Simulation summary

Formula, Symmetry, Case, Functional, Remark, Substitutional energy [eV]
orthorhombic AuCu₃, #47, "palladium incorporated on the gold sublattice (Pd_Au), on 1 of 8 sublattice sites", PET-MAD-S 1.6 (machine-learned potential), -, -0.3
BiAs2S4, P1, "Te substituting for As (site 4 of 4), 1 in 8", MS-PBEl, doubtful: it includes the strain energy of another functional's geometry, 0.7
V3Mo8, C2/m, "Ti substituting for V (site 2 of 2), 1 in 9", r²SCAN, -, -0.1
monoclinic AlPb₂Zr₅, #15, "gallium incorporated on the aluminum sublattice (Ga_Al), on 1 of 4 sublattice sites", GGA-PBEsol, -, -0.4
Mg2Pt9Ag, P4/mmm, "Zn substituting for Mg, 1 in 4", PET-OMAD-S (machine-learned potential), -, 1.0
orthorhombic O₇V₃, #59, "nitrogen incorporated on the oxygen sublattice (N_O) (site 1 of 3), on 1 of 28 sublattice sites", rVV10, -, 3.7
rhombohedral Al₁₀MoNi, #148, "manganese incorporated on the nickel sublattice (Mn_Ni), on 1 of 4 sublattice sites", LDA, doubtful: it includes the strain energy of another functional's geometry, -0.6
monoclinic ISbTe, #12, "sulfur incorporated on the tellurium sublattice (S_Te), on 1 of 12 sublattice sites", SevenNet-0+D3(BJ) (machine-learned potential), -, -0.3
monoclinic CoGe₂IrV₂, #6, "tungsten incorporated on the vanadium sublattice (W_V) (site 2 of 8), on 1 of 16 sublattice sites", HSE, -, 1.9
CuHg2GaTe4, I-42m, "Ni substituting for Cu, 1 in 4", HSE, doubtful: it includes the strain energy of another functional's geometry, 0.1
Nb2Mo2S3Se5, Cm, "As substituting for Se (site 1 of 5), 1 in 15", r2SCAN+rVV10, -, 1.6
MgAl2Se4, -, "Ge substituting for Al in a sheet, 1 in 8", r²SCAN, -, 2.6
super-Cmcm InSb, -, "germanium incorporated on the antimony sublattice (Ge_Sb) (6-fold site), on 1 of 12 sublattice sites", r²SCAN, doubtful: this method may have relaxed the cell to another structure than the given one, 0.7
orthorhombic BPt₃, #17, "aluminum incorporated on the boron sublattice (Al_B), on 1 of 8 sublattice sites", vdW-DF2, doubtful: it includes the strain energy of another functional's geometry, -0.9
perovskite GaO₃Y, #62, "tin incorporated on the gallium sublattice (Sn_Ga), on 1 of 8 sublattice sites", N12, doubtful: it includes the strain energy of another functional's geometry, 3.2
monoclinic CaCu₆Mg₆, #12, "iron incorporated on the copper sublattice (Fe_Cu) (site 2 of 2), on 1 of 12 sublattice sites", r²SCAN, -, 0.7
tetragonal CuGa₂Rh₄Zn, #123, "silver incorporated on the copper sublattice (Ag_Cu), on 1 of 4 sublattice sites", GGA-PBEsol, -, 0.9
filled skutterudite As₁₂LaRu₄, #204, "platinum incorporated on the ruthenium sublattice (Pt_Ru), on 1 of 8 sublattice sites", r2SCAN+SOC, doubtful: it includes the strain energy of another functional's geometry, -1.0
tetragonal CdS₂Se₂Zn₃, #115, "tellurium incorporated on the sulfur sublattice (Te_S), on 1 of 8 sublattice sites", GGA-PBEsol, -, 1.0
orthorhombic AgCKO₃, #73, "fluorine incorporated on the oxygen sublattice (F_O) (4-fold site), on 1 of 12 sublattice sites", HSE, -, 1.0
cubic Cu₂OTi₄, #227, "niobium incorporated on the copper sublattice (Nb_Cu), on 1 of 8 sublattice sites", MACE-MPA-0 (machine-learned potential), -, 1.1
tetragonal NbPd₂Pt₅, #139, "molybdenum incorporated on the niobium sublattice (Mo_Nb), on 1 of 5 sublattice sites", r2SCAN-L, -, 1.9
tetragonal In₂Rh, #123, "palladium incorporated on the rhodium sublattice (Pd_Rh), on 1 of 8 sublattice sites", MACE-MPA-0 (machine-learned potential), -, 0.1
In3GaAs2Sb2, Amm2, "Cd substituting for In (site 2 of 2), 1 in 12", HSE, doubtful: it includes the strain energy of another functional's geometry, 0.8
tetragonal LaNNiSi, #129, "oxygen incorporated on the nitrogen sublattice (O_N), on 1 of 8 sublattice sites", SCAN+rVV10, doubtful: it includes the strain energy of another functional's geometry, -2.7
orthorhombic BiNi₂Sc₄Zr, #69, "silver incorporated on the bismuth sublattice (Ag_Bi), on 1 of 4 sublattice sites", SevenNet-l3i5 (machine-learned potential), doubtful: it relaxed to a cell whose proportions differ from the given one's by over 8%, 1.1
orthorhombic AgCu₂PS₄, #31, "selenium incorporated on the sulfur sublattice (Se_S) (site 1 of 3), on 1 of 16 sublattice sites", HSE, doubtful: it includes the strain energy of another functional's geometry, 0.3
high-pressure delta-O₅V₂, -, "tin incorporated on the vanadium sublattice (Sn_V), on 1 of 12 sublattice sites", AM05, doubtful: it includes the strain energy of another functional's geometry, 5.1
Ti3NSe, Cmcm, "S substituting for Se, 1 in 6", r²SCAN, -, -0.8
tetragonal C₂Mg, #136, "tantalum incorporated on the magnesium sublattice (Ta_Mg), on 1 of 16 sublattice sites", HSE, -, 1.5
orthorhombic AsIn₄N₂Sb, #25, "phosphorus incorporated on the arsenic sublattice (P_As), on 1 of 4 sublattice sites", GGA-PBEsol, -, -0.2
monoclinic ordered Cs₀.₇₅Na₀.₂₅Pb, #11, "arsenic incorporated on the lead sublattice (As_Pb) (5-fold site), on 1 of 16 sublattice sites", r²SCAN, doubtful, 0.2